Within AM05, Na2NbO6Ta in R3, no. 146 (under biaxial strain of +2% in the (0001) plane) is found to have a calculated smallest direct gap of 2.619 eV.
Within DFT (r2SCAN), BeHg3Se6Zn2 in Cm, no. 8 (fixed BeHg3Zn2S6 cell) (remark: doubtful: a control may not isolate what it is meant to, or may not be quite as described) is found to have a mean electron mass of 0.11 m_e.
Within LAK, Cu2LaSn2 in P4/nmm, no. 129 (remark: doubtful: the k-mesh, or the interpolation on it, may be too coarse) is found to have a density of states within about 0.2 eV of the Fermi level of 0.310 states/eV per atom.
CuLi6Zn in P-6m2, no. 187 was studied in optB88-vdW, where its density of states within about 0.2 eV of the Fermi level equals 0.412 states/eV per atom.
AlLa2O6Ru in I4/m, no. 87 was studied in DFT (PBEsol), where its volume equals 11.4 Å³/atom.
Within DFT (PBE), As6Ga3In4P in R3m, no. 160 (uniaxial [0001] strain of -1.5%, laterally clamped) is found to have a mean distance to the nearest neighbour of 2.532 Å, a shortest distance from In to its first shell of neighbours of 2.555 Å and a longest distance from In to its first shell of neighbours of 2.652 Å.
Y2Sc5GaN8 in P4/mmm was studied in DFT (r2SCAN), where its volume equals 12.1 Å³/atom.
Within HSE06@PBE, Se3Te5W4 in Pm, no. 6 is found to have a calculated band gap of 1.17 eV.
MoSe8TaW2 in Pmm2, no. 25 was studied in GFN1-xTB (tight binding), where its bulk modulus equals 53 GPa.
C4ScTi3 in Cmmm, no. 65 (under biaxial strain of +1.5% in the (010) plane) was studied in DFT (PBEsol), where its longest distance from Sc to its first shell of neighbours equals 2.270 Å and its strain normal to the (010) plane equals -0.666 %.
LiScO2 (lithium scandate) in P-6m2, no. 187 was studied in rigid-ion Morse (force field), where its bulk modulus equals 163 GPa.
Within HSE06+D3(BJ), CuPt-ordered AsIn2P in R3m, no. 160 is found to have a calculated band gap of 0.85 eV.
NbS2 (niobium disulfide) in P-3m1, no. 164 was studied in MS2, where its calculated band gap equals 0.00 eV. When NbS2 (phase not stated) is measured, the band gap is 0 eV (a metal, no gap).
Within DFT (r2SCAN), Si7C in P-43m is found to have a Poisson's ratio (Hill average) of 0.206, a Vickers hardness (empirical estimate) of 12.50 GPa, a longitudinal speed of sound in a polycrystal of 9.448 km/s, a transverse speed of sound in a polycrystal of 5.746 km/s and an elastic Debye temperature of 731.2 K.
Fe7Co in Im-3m was studied in DFT (PBE), where its energy of formation equals -0.02 eV/atom.
Within DFT-LDA, a 2D slab of In2SeTe (remark: doubtful) is found to have an electron affinity of 4.36 eV.
Within SevenNet-l3i5 (machine-learned potential), Y2TaNbO8 in C2 is found to have a shear modulus (Hill average) of 59.54 GPa, a Young's modulus (Hill average) of 156.2 GPa, a Poisson's ratio (Hill average) of 0.312, a longitudinal speed of sound in a polycrystal of 5.875 km/s, a transverse speed of sound in a polycrystal of 3.072 km/s and an elastic Debye temperature of 438.4 K.
Within DFT (PBEsol), AgHgO in P4/mmm is found to have an elastic constant C44 of -2.56 GPa.
Within DFT (PBEsol), S2SnZr in R-3m, no. 166 (under an applied pressure of 1 GPa) is found to have a calculated band gap of 0.00 eV.
Au2Cl3P3Ta2 in Amm2, no. 38 was studied in WC, where its density of states within about 0.2 eV of the Fermi level equals 0.414 states/eV per atom.
Ta5Ti2Ru7 in P4/mmm was studied in PET-OMat-S (machine-learned potential), where its volume equals 15.6 Å³/atom.
Within DFT (PBE), MnFe2 in P-3m1 (+1.5% biaxial strain in the (10-10) plane) is found to have a lattice constant c of 2.467 Å, a density of 8.018 g/cm³, a mean distance to the nearest neighbour of 2.443 Å, a shortest distance from Mn to its first shell of neighbours of 2.444 Å, a longest distance from Mn to its first shell of neighbours of 2.473 Å and a strain normal to the (10-10) plane of -1.149 %.
In4SSe3 in P-6m2, no. 187 was studied in PET-MAD-S 1.6+D3(BJ) (machine-learned potential), where its volume equals 28.5 Å³/atom.
C5GeSi4 in P3m1, no. 156 (under biaxial strain of -0.5% in the (0001) plane) was studied in DFT (PBEsol), where its lattice constant a equals 3.093 Å, its lattice constant c equals 12.74 Å, its density equals 3.853 g/cm³, its mean distance to the nearest neighbour equals 1.891 Å, its shortest distance from C to its first shell of neighbours equals 1.882 Å and its longest distance from C to its first shell of neighbours equals 1.985 Å.
PdS4Zr in P2/m, no. 10 (+2.4% biaxial strain in (100), no Poisson relaxation) was studied in rVV10, where its mean distance to the nearest neighbour equals 2.508 Å, its shortest distance from Pd to its first shell of neighbours equals 2.482 Å and its longest distance from Pd to its first shell of neighbours equals 2.500 Å.
Within DFT (PBE), Ag2Na2Cl3Br in Pmm2 (+2.4% biaxial strain in the (001) plane, other dimensions held) is found to have a mean distance to the nearest neighbour of 2.834 Å, a shortest distance from Na to its first shell of neighbours of 2.813 Å and a longest distance from Na to its first shell of neighbours of 3.052 Å.
As2Ga5P2Sb in R3m, no. 160 (under biaxial strain of -0.8% in the (10-10) plane) was studied in DFT (PBE), where its energy relative to the unstrained cell equals 1.166 meV/atom and its mean in-plane stress, positive in tension equals -0.988 GPa.
SnWO5 in I4mm (at 12 GPa) was studied in DFT-LDA, where its volume equals 16.2 Å³/atom.
Pt5S7Se3 in P3m1, no. 156 was studied in rev-vdW-DF2, where its volume equals 18.9 Å³/atom.
HfSiC2 in R3m (-1.5% biaxial strain in the (0001) plane) was studied in DFT (PBEsol), where its lattice constant a equals 3.233 Å, its lattice constant c equals 67.12 Å, its density equals 7.563 g/cm³, its mean distance to the nearest neighbour equals 1.964 Å, its shortest distance from Hf to its first shell of neighbours equals 2.069 Å and its longest distance from Hf to its first shell of neighbours equals 2.219 Å.
Hf2TaS5Se in P3m1 was studied in PBE+D3(BJ), where its volume equals 20.9 Å³/atom.
Within DFT (PBE), GaN3ScY in Imm2, no. 44 is found to have a lowest optical phonon at the zone centre (negative if imaginary) of -171.4 cm⁻¹, a mean electronic relative permittivity of 9.895 and a long-wavelength refractive index (mean over directions) of 3.146.